Simulation summary

1. zinc-blende ZnSe [F-43m], Cu on Zn's site, in its lowest form at each charge: HSE06 hybrid DFT (remark: not checked against measurements) one third of the trace of the isotropic elastic dipole tensor, Tr(P)/3, in the -1 charge state with the Fermi energy at the valence-band edge (positive if the defect expands the lattice) -1.7 eV
2. ZrSi2 [Cmcm], dissolved Nb, rich limits set by the pure elements or spontaneous vacancies, ignoring other compounds: PBEsol on r²SCAN geometries (remark: the same calculation in r2SCAN missed its lab check) equilibrium activation energy Q for diffusion via Zr vacancies in the Zr-rich limit, measured from its lowest-energy site 9.42 eV, activation energy for Zr-vacancy-mediated diffusion at equilibrium under Si-rich conditions, referenced to the most stable site 6.69 eV
3. the reaction PtF6(g) + 3 SiH(CH3)3(g) → Pt(s) + 3 SiF(CH3)3(g) + 3 HF(g): ωB97M-V with measured sublimation enthalpies (remark: this method missed its lab check) heat of reaction at 298 K (ΔH) -15.66 eV
4. amorphous Ga2O3, O atom (bonded to 3 Ga; 1.91 Å from the defect) at interstitial H (charge +1; as a hydroxyl; nearest metals Ga at 2.5 Å, Ga at 2.5 Å, Ga at 2.6 Å, Ga at 2.8 Å and Ga at 2.8 Å): r2SCAN meta-GGA (remark: such values missed their lab check; a learned potential made the glass) ¹⁷O C_Q 5.28 MHz, quadrupole asymmetry parameter η 0.40
5. pristine β-Si3N4(0001), gain peak (mostly the antisymmetric deformation of CH3 bonded to N; the higher in wavenumber of 2 such) in the infrared difference spectrum (after less before, reacting groups only, field normal to the surface, 20 cm-1 line width) of the step SiMe3(NMe2) → SiMe3* + NMe2*, 1.5 nm² cell: r²SCAN+rVV10 (remark: not checked against measurements; the product may have lower forms) per-cell gain in infrared absorption intensity, given as that of one equally tall line 12 km/mol
6. AlCl3 adsorbed on the mixed aluminum/cobalt-terminated (110) face of CoAl already covered with 6.6 chlorine atoms per square nanometer, 0.91 nm² cell: r²SCAN+rVV10//rev-vdW-DF2 (remark: the same calculation in rev-vdW-DF2 missed its lab check on clean surfaces; the energy of spin polarization is rev-vdW-DF2's; the layer rearranges into a higher form than its reference, and a lower one may exist; an adsorbed state may be short-lived; it may split as it lands; the slab's lower magnetic state isn't used) ΔE_ads relative to the clean surface (positive = weaker adsorption) 1.08 eV
7. individual indium atom on otherwise adsorbate-free germanium (100) with rows of buckled dimers forming a p(2×2) structure: transition-state theory on PBEsol with r²SCAN+rVV10's prefactor (remark: the same calculation in r2SCAN+rVV10 missed its lab check on barriers; the search for paths was incomplete; the prefactor is assumed, and may be tenfold off) rate constant k_hop(25 °C) per path, easiest direction 3.9e+09 s⁻¹, rate constant k_hop(100 °C) per path, easiest direction 1.4e+10 s⁻¹, rate constant k_hop(250 °C) per path, easiest direction 6.2e+10 s⁻¹
8. amorphous mixed oxide of indium, gallium and zinc in the atomic proportions 5:1:3, In atom (bonded to 6 O; to 5 O without the defect; 3.19 Å from the defect) at an O vacancy holding one H (charge -1; as H on metal; the missing O was bonded to 2 In and 2 Zn; nearest metals In at 1.6 Å, In at 2.0 Å, Zn at 2.1 Å, Zn at 3.2 Å and Zn at 3.5 Å): r2SCAN meta-GGA (remark: such values missed their lab check, which had only other elements; a learned potential made the glass; metals trap two of the electrons, and in HSE06 such forms are almost never as stable as charge +1) ¹¹⁵In C_Q -213 MHz, quadrupole asymmetry parameter η 0.86
9. hydroxylated rutile SnO2(110), with 4.7 terminal OH and 4.7 bridging OH per nm², C atom (in CH3Ga; bonded to 3 H and Ga) of the adsorbed product of the step O-H* + O-GaMe2* → (O)2GaMe* + CH4 (earlier: GaMe3 binds at O-H and loses Me as CH4), coverage 0.78 per nm²: r²SCAN+rVV10 (remark: the product may have lower forms) C–H bond length 1.09 Å, C–Ga bond length 1.94 Å, vertical position with respect to the top non-H surface atom prior to adsorption 2.1 Å
10. transition state 2 for aqueous-phase rupture of the Ta–O bond by F⁻ in a TaO(OH)2-OTaO(OH)2 cluster representing Ta2O5, 6 further explicit waters, etchant at 1 mol/L, a path on which the metal first binds the new group; at this point: H transfer: B3LYP-D4/C-PCM internuclear distance of the scissile Ta–O bond to the leaving group 2.045 Å, absolute value of the imaginary frequency 664 cm^-1
11. interstitial oxygen close to the interface of amorphous Al2O3 with the (001) face of In2O3 in the bixbyite structure, 2.7 Å into the amorphous Al2O3 from interface 2, bonded to 1 Al + 1 In + 1 O at charge +2, bonded to 2 Al + 2 In at charge -2: HSE06 hybrid DFT (remark: one site in one model; shallow levels aren't counted; its depth differs with its charge) energetically favored charge state for a Fermi energy at the top of the bixbyite In2O3 valence band 2 e, stable defect charge at EF − E_VBM = Eg in bixbyite In2O3 0.00 e
12. pristine (010) facet of Pnma NiSi (smallest lattice constant b), C atom (bonded to H, 2 C and Co; one of 5 alike) of intact adsorbed CoCp2, coverage 0.89 per nm²: r²SCAN ΔSCF on r²SCAN+rVV10 geometries (remark: not checked against measurements; the thin slab distorts; the surface is metastable, as it has a lower form; partly dissociated, with a bond stretched by over 18%; a bond of the surface opens) C 1s BE shift from C with 4 bonded H neighbors in CH4 vapor (WF of the adsorbate-free surface added) -1.47 eV, C 1s binding-energy shift excluding final-state relaxation, with the pre-adsorption surface work function added (reference: C bonded to 4 H in gas-phase CH4) 2.38 eV, final-state (FS) term of the C 1s CLS (ref. C bound to 4 H in CH4 gas, adsorbate-free surface WF added) -3.85 eV
13. fluorinated α-Al2O3(0001) with 15.3 F/nm², ligand transfer F* + SiH2Cl2 → Cl* + SiH2FCl, which hands Cl to a top Al atom (originally bonded to 3 O and 3 F), 1.37 nm² cell: RPBE//r²SCAN+rVV10 (remark: not checked against measurements) pre-reaction adsorption energy, negative for a bound state 0.15 eV, reaction energy from the separated reactants to the separated products, in the surface's lowest form found 0.92 eV
14. CH2NH2* → CH2NH* + H* on Al/Cu-terminated θ-CuAl2(101): harmonic transition-state theory on RPBE//rev-vdW-DF2 log10 of the forward rate constant in s⁻¹ at 200 °C 2.1, log10 of the forward rate constant in s⁻¹ at 300 °C 4.0, log10 of the forward rate constant in s⁻¹ at 400 °C 5.4, log10 of the reverse rate constant in s⁻¹ at 300 °C, per site at unit coverages 3.3
15. WS2 monolayer, one impact of a neutral 15 eV Ar atom, incident along the normal, on a line that passes 0.49 Å from S at the top and 1.42 Å from W 1.6 Å below the top, slab at 0 K, depths below the host's highest atom, negative above it: r²SCAN molecular dynamics (remark: one trajectory, not a mean) potential energy change ΔV at 1.3 fs along the trajectory -0.01 eV, potential energy change ΔV at 8.9 fs along the trajectory 0.10 eV, potential energy change ΔV at 16.7 fs along the trajectory 1.11 eV, potential energy change ΔV at 25.1 fs along the trajectory 5.30 eV, potential energy change ΔV at 29.3 fs along the trajectory 7.35 eV, potential energy change ΔV at 42.4 fs along the trajectory 11.00 eV
16. Si-Si ring-bond scission of SiH2-SiH2 in cyclic SiH2(SiH2)5 by F⁻ in water (a-Si cluster model), 3 further explicit waters, etchant at 1 mol/L, associative path: ωB97M-V/SMD//B3LYP-D4 (remark: this method missed its lab check) electronic energy of the reactant complex relative to the isolated reactants -24.8 kJ mol⁻¹, ΔE_elec of TS1 (Si-F formation) vs. separated reactants -14.8 kJ mol⁻¹, ΔEel (separated reactants → INT1 adduct) -19.3 kJ mol⁻¹, E_elec rel. to isolated reactants (2nd intermediate, bond broken, new group on centre) 13.5 kJ mol⁻¹, ΔEel of INT3 relative to the separated reactants, bond broken and new group on the center 11.5 kJ mol⁻¹, electronic energy change from the separated reactants to the fourth transition state (transfer of hydrogen) 34.8 kJ mol⁻¹
17. cubic indium oxide, N atom occupying an O lattice site, net spin 2 μB at charge +3 and 1 μB at charge +2: DD-r²SCAN configuration-coordinate difference ΔQ between the q = +3 and q = +2 equilibrium geometries 3.68 amu^½ Å, maximum displacement of any atom between the q = +3 and q = +2 geometries 0.25 Å
18. diffusion of the Si self-interstitial along the coincidence interface of B20 CoSi(001) with TiN(001), matched at 4:9 surface cells, rotated by 0°, TiN strained by -2.4% and -2.4%: DFT (PBEsol) (remark: the same calculation in r2SCAN missed its lab check; an idealized interface; not relaxed in its magnetic state; the defect's lowest form includes an antisite, and might come apart; the interface was relaxed in a higher electronic state) migration barrier along the easiest direction, referenced to bulk 0.79 eV, migration barrier in the easiest direction minus the bulk's, plus the segregation energy -3.84 eV
19. TiSi2 [Cmcm], P trapped at a vacancy of Ti, P next to 8 Si, including the vacancy's formation, P taken from P2 gas, removed Ti referred to the pure element: r2SCAN meta-GGA (remark: not checked against measurements) solution energy without ZPE correction 3.61 eV, E_sol (with ZPE) 3.63 eV
20. atomic H adsorbed on Ir(211) precovered with 9.1 CO per nm², 1.09 nm² cell: r²SCAN+rVV10//rev-vdW-DF2 (remark: the same calculation in rev-vdW-DF2 missed its lab check on clean surfaces) formation energy relative to H2(g) -0.60 eV, ΔE_ads relative to the clean surface (positive = weaker adsorption) 0.32 eV
21. amorphous In-Ga-Zn oxide (In:Ga:Zn = 1:2:1), H atom (neighbours Ga at 1.57 Å (which has 4 O); nearest O at 2.29 and 2.64 Å) at an O vacancy with one H 3.7 Å away (charge 0; as H on metal; the missing O was bonded to 1 In and 2 Ga; the metals nearest to the vacant site are In at 1.7 Å, Ga at 1.8 Å, In at 2.7 Å, Ga at 2.8 Å and Ga at 3.2 Å): LAK on r²SCAN geometries (remark: not checked against measurements; a learned potential made the glass; it may ionize in a larger cell; this form is never the stable one in HSE06) isotropic hyperfine constant A_iso of ¹H 15.5 MHz, weakest principal hyperfine coupling to the hydrogen-1 nucleus 14.5 MHz, ¹H hyperfine coupling tensor principal component (intermediate in magnitude) 14.7 MHz, ¹H hyperfine coupling tensor principal component (largest in magnitude) 17.3 MHz
22. monoclinic ZrO2(-111) hydroxylated to 4.5 bridged OH groups/nm², surface Zr atom (bonded to 6 O; 1.3 Å below the adsorbate-free surface's top heavy atom) beside intact adsorbed GaMe3, coverage 0.75 per nm²: PBEsol ΔSCF on r²SCAN+rVV10 geometries (remark: its lab check passed, but had no case like this; a bond of the surface opens; less sure, as electrons probably drifted into a level that the hole pulls down; less sure for a transition metal in a compound) ΔBE(Zr 3d5/2) vs. the substrate peak 0.33 eV
23. wurtzite ZnO doped with 8.33% Be on the cation sites, (0001) film at 0% biaxial strain, one quasi-random Zn44Be4O48 cell, uniform polarization reversal through the layered hexagonal structure: HSE06 on r²SCAN+rVV10 geometries theoretical energy gap (at the transition state) 3.01 eV
24. a bilayer of PtSSe (S-Pt-Se from the bottom) on SnS2 with its upper layer shifted 5/6 of the cell's long diagonal from AbC CbA stacking, sites lettered from the bottom, anions in capitals, strained to a common lattice, AbC AcB is at 1/3: r²SCAN+rVV10 (remark: not checked against measurements) E − E(AbC AcB) 52.77 meV per unit cell, perpendicular distance between facing atomic planes of neighbouring layers 3.410 Å, potential step (top vacuum minus bottom vacuum) 638.1 mV
25. rutile TiO2 [P42/mnm], Pt on Ti's site, charge 0: r2SCAN meta-GGA (remark: such values missed their lab check) O 1s ΔBE (initial state, defective minus perfect crystal, 6-atom average at 2.0 Å from the defect center) 0.41 eV, O 1s ΔBE (initial state, defective minus perfect crystal, 4-atom average at 3.5 Å from the defect center) -0.02 eV, O 1s ΔBE (initial state, defective minus perfect crystal, 3-atom average at 3.6 Å from the defect center) -0.03 eV
26. wurtzite GaN [P63mc], Ca on Ga's site next to interstitial Li, charge 0, atom: N with 1 Li at 1.85 Å, 3 Ga at 1.93 to 1.94 Å and 1 Ca at 2.23 Å, 1.9 Å from the defect: HSE06 ΔSCF on r²SCAN geometries (remark: such values missed their lab check) N 1s binding energy shift with respect to the pristine bulk -0.62 eV
27. N-doped Pca2₁ HfO2 with N substituting on 3.12% of the anion sublattice and compensating O vacancies on 1.56% of O sites, (001) film at -2% biaxial strain, Hf32O61N2 cell: r2SCAN meta-GGA (remark: not checked against measurements) cell length a 5.138 Å, lattice constant b 4.931 Å, unit-cell dimension along the c axis 5.143 Å
28. a-SiO2 surface with an areal OH density of 4.1 × 10¹⁴ cm⁻², reaction O-SiMe2Cl* + H2O → O-SiMe2(OH)* + HCl (co-reactant's ligand exchange; following O-H* + SiMe2Cl2 → O-SiMe2Cl* + HCl; the grafted Si is bonded to one O of the surface), 1.45 nm² cell: r²SCAN+rVV10 (remark: not checked against measurements; one patch of a glass that a learned potential made) adsorption energy prior to reaction (negative values indicate binding) -0.52 eV, energy of reaction ΔEr (reactants and products both separated) -0.13 eV, E_rxn at the preferred site among those considered (non-interacting reactants to non-interacting products) -0.19 eV, E(adsorbed products before desorption) − E(separated reactants) -0.48 eV, gaseous product desorption energy 0.35 eV
29. bare Al(111), N atom (bonded to 2 C and Si) of intact adsorbed SiMe2(NMe2)2, coverage 0.91 per nm²: r²SCAN ΔSCF on r²SCAN+rVV10 geometries (remark: not checked against measurements) initial-state part of the N 1s shift (relative to N bonded to 2 C and Si in gaseous SiMe2(NMe2)2, after adding the adsorbate-free surface's work function) 1.69 eV
30. wurtzite ZnO [P63mc], Sb on Zn's site, net spin 1 μB at charge +2 and 0 μB at charge +1: HISS + one-dimensional multiphonon theory with HSE06 coupling (remark: one charge is never the lowest (negative U); such values missed their lab check badly, and real capture can be far faster) direct multiphonon hole capture cross-section at 300 K, charge state +1 4.6e-22 cm²
31. otherwise H-covered Si(001)-2×1, reaction AsHC(CH3)3* → AsH2* + CH2C(CH3)2(g) (β-hydride elimination; the group's β H atom goes to the As atom that bore the alkyl) at the two atoms of one dimer (Si-AsHC(CH3)3 and Si-H), 2.36 nm² cell: r²SCAN+rVV10 H–As distance for the bond formed in the reaction, in the product 1.52 Å
32. amorphous InGaZnO4 surface model (OH coverage = 6.9 nm⁻²), band of the antisymmetric C-H stretch of CH3 bonded to C (mixed with the antisymmetric C-H stretch of CH2 bonded to C and Zn; 3 modes per cell) at the reacting site after the step O-H* + ZnEt2 → O-ZnEt* + C2H6, 1.2 nm² cell: r²SCAN+rVV10 (remark: one small patch, and a learned potential made the glass; noisy force constants; the product may have lower forms) Cartesian force constant of the bonded pair projected onto the bond axis 29.1 eV/Å², proportion of the band due to the named motion 65 %